Simulation summary

DFT (r2SCAN) gives beta-calcium nitride (anion: N) a ΔE_rxn for hydrolytic decomposition yielding NH3 of -4.16 eV per H₂O.

DFT (r2SCAN) predicts that Li3FeN2 (Cm) (anion: N) has a ΔE_rxn for hydrolytic decomposition yielding NH3 of -2.33 eV per H₂O.